At the r2SCAN+rVV10 level, C18H20MnN4O6S2 [P-1] shows a hole mass (at 4° from [111]) of 5.7 m_e and a hole mass (at 7° from a) of 44 m_e.

At the r2SCAN+rVV10 level, ZrI2Cl [Amm2] shows a hole mass (along a) of 0.11 m_e, a hole mass (along c) of 8.2 m_e and a hole mass (along b) of 19 m_e.

According to r²SCAN, HfMgNa2O4 [P2/m] has a hole mass (along a) of 1.0 m_e, a hole mass (along b) of 5.9 m_e and a hole mass (normal to the ab plane) of 13 m_e.

According to r²SCAN, B2O6PbZn2 [Pccn] has a hole mass (along c) of 1.2 m_e, a hole mass (along b) of 4.7 m_e and a hole mass (along a) of 5.2 m_e.

According to r2SCAN+rVV10, Br8P2Pt [C2/m] has a hole mass (at 15° from a) of 3.2 m_e, a hole mass (at 15° from the normal to the ab plane) of 8.5 m_e and a hole mass (along b) of 25 m_e.

According to r2SCAN+rVV10, C9H14ClN3O3 [P21] has a hole mass (at 12° from c) of 4.8 m_e, a hole mass (along b) of 11 m_e and a hole mass (at 12° from the normal to the bc plane) of 24 m_e.

According to r²SCAN, HgO5RuSr [P6_3/m] has a hole mass (along c) of 46 m_e.

At the r2SCAN+rVV10 level, CdPuRbS3 [P2_1/m] shows a hole mass (along b) of 0.42 m_e and a hole mass (along a) of 5.6 m_e.

At the r2SCAN+rVV10 level, CsLi2P [Pmmn] shows a hole mass (along a) of 0.32 m_e and a hole mass (along b) of 0.89 m_e.

At the r²SCAN level, Ba2MnN3 [Cmce] shows a hole mass (along a) of 0.63 m_e, a hole mass (along c) of 2.4 m_e and a hole mass (along b) of 3.4 m_e.

At the r2SCAN+U level, BaF2Fe2O7P2 [Pmmn] shows a hole mass (along a) of 28 m_e.

At the r²SCAN level, BiAl(PO4)2 [C2/m] shows a hole mass (along b) of 1.2 m_e, a hole mass (at 18° from [10−1]) of 2.2 m_e and a hole mass (at 22° from the normal to the ab plane) of 11 m_e.

According to r2SCAN+rVV10, C6H6CoN8O4 [C2/c] has a hole mass (along c) of 7.0 m_e.

At the r2SCAN+rVV10 level, Cl4GdH2Sc [P-6m2] shows a hole mass (in the ab plane) of 2.9 m_e and a hole mass (along c) of 10 m_e.

According to r²SCAN, CCl2N2Pb2 [C2/m] has a hole mass (at 2° from a) of 0.32 m_e, a hole mass (along b) of 1.3 m_e and a hole mass (at 2° from the normal to the ab plane) of 2.2 m_e.

At the r²SCAN level, YMg2PaS6 [R3] shows a hole mass (in the ab plane) of 2.9 m_e and a hole mass (along c) of 2.7 m_e.

At the r2SCAN+U level, GaMoO5Sr [C2/c] shows a hole mass (along c) of 0.97 m_e, a hole mass (along b) of 31 m_e and a hole mass (normal to the bc plane) of 35 m_e.

According to r²SCAN, Li2SiOS2 [Cmc21] has a hole mass (along a) of 0.80 m_e, a hole mass (along c) of 1.6 m_e and a hole mass (along b) of 4.1 m_e.

According to r2SCAN+rVV10, BiCl6Er [C2] has a hole mass (at 15° from the normal to the bc plane) of 2.1 m_e, a hole mass (at 15° from c) of 4.1 m_e and a hole mass (along b) of 5.4 m_e.

At the r2SCAN+rVV10 level, C9H12O4 [P-1] shows a hole mass (along a) of 2.9 m_e and a hole mass (at 6° from c) of 5.0 m_e.

At the r²SCAN level, Ag2F8Zr [P-3m1] shows a hole mass (in the ab plane) of 28 m_e and a hole mass (along c) of 0.21 m_e.

At the r2SCAN+rVV10 level, MgP2Rb2Zn [Ibam] shows a hole mass (along c) of 0.47 m_e, a hole mass (along a) of 0.54 m_e and a hole mass (along b) of 6.8 m_e.

At the r²SCAN level, BiCuLi4O6 [C2] shows a hole mass (at 11° from a) of 4.6 m_e, a hole mass (along b) of 6.4 m_e and a hole mass (at 11° from the normal to the ab plane) of 21 m_e.

According to r²SCAN, GaGdO12Rb2Si4 [C2/c] has a hole mass (along b) of 5.9 m_e.